monoclinic (P21/c) Hf0.5Zr0.5O2 with Pb on 3.12% of the cation sites and compensating vacancies on 1.56% of the O sites, stress-free, one quasi-random Zr16Hf15PbO63 cell
functional: r2SCAN+rVV10
remark: not checked against measurements
shortest edge of the pseudocubic cell: 5.099 Å
middle edge of the pseudocubic cell: 5.230 Å
longest edge of the pseudocubic cell: 5.269 Å

hexagonal YPdTl (P-62m), r2SCAN-optimized geometry
functional: DFT-PBEsol
ballistic conductance per area (across the (0001) plane): 0.596 ×10¹⁵ S/m²
ballistic conductance per area (across the (10-10) plane): 0.291 ×10¹⁵ S/m²
ballistic conductance per area (across the (11-20) plane): 0.290 ×10¹⁵ S/m²
ballistic conductance per area (across the (10-11) plane): 0.570 ×10¹⁵ S/m²

near-interfacial V_O in an amorphous Al2O3/In3GaZn2O8 bilayer, both layers amorphous, 1.3 Å into the amorphous Al2O3 from interface 1, total charge +1, reaction: H in the O vacancy → the vacancy + H on a nearby anion
functional: hybrid DFT (HSE06)
remark: one path at one site in one model; an end point may not be fully relaxed; the reactants have a lower arrangement; not checked against measurements
forward barrier: 1.43 eV
reaction energy (final less initial state): 0.30 eV

SiO2 on a Si(001) substrate (model #2), Si dangling bond (backed by three Si, a model of the Pb1 centre) near the interface, 1.1 Å into the Si from interface 2, total charge 0, reaction: Si• + H2 → Si-H + H
functional: LC-ωPBE
remark: one path at one site in one model; the released atom ends up bonded, not free; the same calculation in HSE06 missed its lab check
energy of the initial state relative to the neutral dangling bond alone and H2 in the gas: 0.22 eV
energy of the transition state relative to the neutral dangling bond alone and H2 in the gas: 1.53 eV
energy of the final state relative to the neutral dangling bond alone and H2 in the gas: 0.65 eV
reaction energy from separated reactants to separated products: 1.11 eV

a single Mo adatom on Cu(100) with Ge in a quarter of its top layer
functional: transition-state theory on RPBE with r2SCAN+rVV10's prefactor
remark: not checked against measurements; the adatom is metastable, as it's lower once it enters or rearranges the surface; the added element's arrangement is assumed
rate per path of hopping in the easiest direction (25 °C): 1800 s⁻¹
rate per path of hopping in the easiest direction (100 °C): 130000 s⁻¹
rate per path of hopping in the easiest direction (250 °C): 1.7e+07 s⁻¹
rate per path of hopping in the easiest direction (400 °C): 2.6e+08 s⁻¹

C14 Laves phase Na2Ba (P63/mmc), r2SCAN structure
functional: r2SCAN+SOC + Boltzmann transport with a constant mean free path
remark: not checked against measurements; a lower, magnetic state may exist
transverse orbital magnetoresistance Δρ/ρ (averaged over three axes, with field times mean free path at 100 T nm): 6.2 %
transverse orbital magnetoresistance Δρ/ρ (averaged over three axes, with field times mean free path at 1000 T nm): 120 %
longitudinal orbital magnetoresistance Δρ/ρ (averaged over three axes, with field times mean free path at 100 T nm): 2.3 %
longitudinal orbital magnetoresistance Δρ/ρ (averaged over three axes, with field times mean free path at 1000 T nm): 23 %

clean Si(001)-2×1, band of the rock of SiH2 bonded to Cl and Si (mixed with the motion of the slab's own bonds; one mode per cell) at the reacting site after the step SiH3Cl(g) → SiH2Cl* + H* (at the two atoms of one dimer (bare Si and bare Si)), 2.4 nm² cell
functional: rev-vdW-DF2
remark: not checked against measurements; the product may have lower forms
infrared intensity (per cell, field normal to the surface): 1.6 km/mol

gas-phase dissociative electron attachment e⁻ + CF2=CFCH=CH2 → CH2CHCCF2⁻ + F, parent molecule: 1,1,2-trifluoro-1,3-butadiene
functional: CCSD(T)//ωB97X-D3(BJ)
remark: not checked against measurements
thermochemical threshold energy at 0 K: 3.08 eV